Calculated properties

Within RPBE//rev-vdW-DF2, transfer of CH2CHCH2 from adsorbed Al(CH2CHCH2) to the Al/Ni-terminated NiAl(110) surface, leaving Al* (remark: this method puts whole depositions too far uphill) is found to have a Δ_rE for separately adsorbed species of 1.18 eV.
Within r2SCAN meta-GGA, an O atom (bonded to 1 In, 1 Ga and 2 Zn; 3.08 Å from the defect) at an O vacancy holding one H (charge -1; as H on metal; the missing O was bonded to 1 In and 3 Zn; nearest metals Zn at 1.6 Å, Zn at 1.8 Å, In at 2.0 Å, Zn at 2.2 Å and Zn at 3.1 Å) in non-crystalline In–Ga–Zn oxide with [In]:[Ga]:[Zn] = 5:1:6 (remark: such values missed their lab check; a learned potential made the glass; it may ionize in a larger cell; metals trap two of the electrons, and in HSE06 such forms are almost never as stable as charge +1) is found to have an electric quadrupole coupling constant C_Q of the O-17 nucleus of -3.80 MHz and an electric-field-gradient (EFG) asymmetry η of 0.05.
Within rev-vdW-DF2//r2SCAN+rVV10, the etch step *NbOF + *F → NbOF2(g) (the Nb is an adatom, and takes F from the terrace) on Nb(110) with a terrace F coverage of 0.8 nm⁻² (surface unit cell of 1.23 nm²) (remark: not checked against measurements; a higher saddle may lie on the way) is found to have an activation barrier of 0.61 eV and a backward barrier from the adsorbed product state of 0.09 eV.
AlMe3 adsorbed on Ge(100)-(2×1), with one Cl on each dimer atom (coverage 0.78 per nm², intact) was studied in r2SCAN+rVV10 in VASP (remark: not checked against measurements; counts from the monomer, though the vapour can be largely dimers; at best metastable, as a reacted form is lower in r2SCAN+rVV10), where its E_ads (negative for stable adsorption) equals -0.40 eV.
The reaction BuSH → SBu* + H* (by S-H scission; BuSH = butanethiol) on clean W(110) (1.13 nm² supercell, gas pressure 10 Pa) was studied in transition-state theory on r2SCAN+rVV10 (remark: this method missed its lab check on sticking probabilities; an upper limit; no saddle was found), where its log10 of the net turnover frequency in s⁻¹ at 150 °C, neglecting competing reactions equals 4.4, its log10 of the net turnover frequency in s⁻¹ at 250 °C, neglecting competing reactions equals 4.4, its log10 of the net turnover frequency in s⁻¹ at 350 °C, neglecting competing reactions equals 4.3 and its log10 of the net turnover frequency in s⁻¹ at 450 °C, neglecting competing reactions equals 4.3.
dissociative electron attachment to gas-phase CrOBr yielding Br⁻ and CrO was studied in r2SCAN-D4//ωB97X-D3(BJ) (remark: not checked against measurements), where its thermochemical threshold E_th(0 K) equals 0.47 eV.
Gd replacing La in A-La2O3 was studied in DD-RSH-CAM (remark: r2SCAN misplaces the host's 4f levels; the carriers may be the host's own; a charge may not be stable; the host's gap may be too wide), where its charge-state transition level (+2/0) referenced to the VBM equals 1.71 eV and its charge-state transition level (+2/0) under the CBM equals 4.57 eV.
Within binary-encounter-Bethe (BEB) theory on Hartree-Fock orbitals with an ωB97M-V threshold, gaseous BCl2I (name: dichloroiodoborane) (remark: not checked against measurements) is found to have a total EI cross section (70 eV) of 12.4 Å², a total EI cross section (100 eV) of 11.7 Å², a total EI cross section (200 eV) of 8.87 Å², a total EI cross section (500 eV) of 5.00 Å² and a total EI cross section (1000 eV) of 2.98 Å².
Within r2SCAN-D4//ωB97X-D3(BJ), gaseous cyclohexene is found to have an adiabatic ionization potential of 8.43 eV.
Within CCSD(T)//ωB97X-D3(BJ), the gas-phase ion-pair formation e⁻ + CF2Br → CFBr⁺ + F⁻ + e⁻ (remark: not checked against measurements) is found to have a thermochemical threshold E_th(0 K) of 10.46 eV.
Al on C's site in C [Fd-3m] (charge -1, no free-carrier scattering) was studied in r2SCAN + T-matrix and Boltzmann transport (remark: this method missed its lab check on dopants that give free carriers), where its concentration of defects at which the phonon thermal conductivity at room temperature falls by 10% equals 1.8e+18 per cm³ and its concentration of defects at which the phonon thermal conductivity at room temperature falls by 50% equals 3.1e+19 per cm³.
A surface Hf atom (bonded to 6 O, and to Cl of the adsorbate; 1.0 Å below the adsorbate-free surface's top heavy atom) beside reacted MoO2Cl2 (split into ClMoO2 (on Hf and O) and Cl (on Hf)) on clean (001)-oriented monoclinic HfO2 surface (adsorbed at a surface density of 0.95 × 10¹⁴ per cm²) was studied in PBEsol ΔSCF on r2SCAN+rVV10 geometries (remark: its lab check passed, but had no case like this; the surface is metastable, as it has a lower form; its calibration, in a metal, may not carry over; other products may be lower; less sure for a transition metal in a compound), where its E_B(Hf 4f7/2) (adsorbate-free surface E_vac = 0, calibrated to one experimental line) equals 21.66 eV.